DFT results

1. monoclinic HfO2 [P21/c], interstitial F next to interstitial H, charge -1, spin 1/2, about C1 symmetry, nucleus: Hf with 7 O at 2.04 to 2.25 Å, 3.52 Å from the atom with the most spin: DD-PBE0 on HSE06 geometries (remark: hardly checked against measurements for such a metal; this charge is never the stable one; the orbital term is left out, and may be large; the isotropic part lacks core polarization) isotropic component of the ¹⁷⁷Hf hyperfine tensor 12.1 MHz, dipolar ¹⁷⁷Hf hyperfine coupling constant T (A∥ = a_iso + 2T) -0.41 MHz
2. atomic O adsorbed on Ni/Si-terminated NiSi(111): optB88-vdW//rev-vdW-DF2 (remark: the same calculation in rev-vdW-DF2 missed its lab check) formation energy w.r.t. H2O(g) + H2(g) -1.39 eV